Simulation summary

1. tetragonal Ta$_2$W$_2$TiC$_5$ (I4/mmm): PBEsol elastic stiffness constant C$_{33}$ 744.3 GPa, elastic stiffness constant C$_{44}$ 169.6 GPa, Poisson's ratio ν$_H$ in the Hill approximation 0.250, longitudinal sound velocity v$_l$ (polycrystalline) 6.859 km s⁻¹, transverse acoustic velocity v$_T$ in polycrystalline form 3.962 km s⁻¹, Debye characteristic temperature from elastic data 598.7 K
2. TiTaNbC3 (P3m1): LDA elastic stiffness constant C$_{33}$ 567.8 GPa, elastic stiffness constant C$_{44}$ 252.7 GPa
3. trigonal Hg$_3$Zn$_3$Se$_5$Te (P3m1): PBEsol elastic stiffness constant C$_{33}$ 103.8 GPa, elastic stiffness constant C$_{44}$ 14.73 GPa, Poisson's ratio ν$_H$ in the Hill approximation 0.355
4. rhombohedral In$_2$Ga$_2$Te$_3$S (R3m): PBE+D3(BJ) elastic stiffness constant C$_{33}$ 37.17 GPa, elastic stiffness constant C$_{44}$ 13.14 GPa, highest Γ-point phonon frequency of the simulation cell 245.1 cm^-1, Poisson's ratio ν$_H$ in the Hill approximation 0.255
5. hexagonal Ca$_2$Y$_2$CAs$_2$ (P$\bar{6}$m2): PBE elastic stiffness constant C$_{33}$ 112.8 GPa, elastic stiffness constant C$_{44}$ 25.56 GPa, Poisson's ratio ν$_H$ in the Hill approximation 0.322
6. hexagonal Ta$_2$NbN$_3$ (P$\bar{6}$): PBE elastic stiffness constant C$_{33}$ 632.8 GPa, elastic stiffness constant C$_{44}$ 179.4 GPa
7. trigonal InGaAlAs$_3$ (P3m1): LDA elastic stiffness constant C$_{33}$ 138.3 GPa, elastic stiffness constant C$_{44}$ 32.57 GPa
8. GeSb2Se2Te2 (R3m): LDA elastic stiffness constant C$_{33}$ 59.68 GPa, elastic stiffness constant C$_{44}$ 41.61 GPa, Poisson's ratio ν$_H$ in the Hill approximation 0.231
9. Pb4S2SeTe (R3m): PBE elastic stiffness constant C$_{33}$ 69.33 GPa, elastic stiffness constant C$_{44}$ 40.00 GPa, Poisson's ratio ν$_H$ in the Hill approximation 0.258, longitudinal sound velocity v$_l$ (polycrystalline) 3.294 km s⁻¹, transverse acoustic velocity v$_T$ in polycrystalline form 1.881 km s⁻¹, Debye characteristic temperature from elastic data 200.8 K
10. tetragonal Mo$_2$Pt$_3$Au$_3$ (P4mm): PBE elastic stiffness constant C$_{33}$ 222.0 GPa, elastic stiffness constant C$_{44}$ 13.42 GPa
11. rhombohedral PbCdTe$_2$ (R$\bar{3}$m): PBE elastic stiffness constant C$_{33}$ 62.29 GPa, elastic stiffness constant C$_{44}$ 21.64 GPa
12. hexagonal HfZrN$_2$ (P$\bar{6}$m2): PBE elastic stiffness constant C$_{33}$ 528.9 GPa, elastic stiffness constant C$_{44}$ 112.0 GPa, Poisson's ratio ν$_H$ in the Hill approximation 0.253, longitudinal sound velocity v$_l$ (polycrystalline) 6.629 km s⁻¹, transverse acoustic velocity v$_T$ in polycrystalline form 3.813 km s⁻¹, Debye characteristic temperature from elastic data 552.0 K
13. rhombohedral CoIrNi$_2$Si$_8$ (R$\bar{3}$m): PBEsol elastic stiffness constant C$_{33}$ 306.4 GPa, elastic stiffness constant C$_{44}$ 58.55 GPa, highest Γ-point phonon frequency of the simulation cell 400.7 cm^-1, Poisson's ratio ν$_H$ in the Hill approximation 0.335, longitudinal sound velocity v$_l$ (polycrystalline) 6.525 km s⁻¹, transverse acoustic velocity v$_T$ in polycrystalline form 3.250 km s⁻¹
14. rhombohedral Cs$_2$HF (R$\bar{3}$m): PBEsol elastic stiffness constant C$_{33}$ 25.75 GPa, elastic stiffness constant C$_{44}$ 12.11 GPa, Poisson's ratio ν$_H$ in the Hill approximation 0.267, longitudinal sound velocity v$_l$ (polycrystalline) 2.616 km s⁻¹, transverse acoustic velocity v$_T$ in polycrystalline form 1.476 km s⁻¹, Debye characteristic temperature from elastic data 160.4 K
15. trigonal LaAl$_2$Pb$_2$ (P$\bar{3}$m1): PBE elastic stiffness constant C$_{33}$ 63.50 GPa, elastic stiffness constant C$_{44}$ 29.07 GPa
16. tetragonal Nb$_2$Cr$_2$CN (P4mm): PBEsol elastic stiffness constant C$_{33}$ 524.9 GPa, elastic stiffness constant C$_{44}$ 126.2 GPa, Poisson's ratio ν$_H$ in the Hill approximation 0.260, longitudinal sound velocity v$_l$ (polycrystalline) 8.170 km s⁻¹, transverse acoustic velocity v$_T$ in polycrystalline form 4.651 km s⁻¹, Debye characteristic temperature from elastic data 690.2 K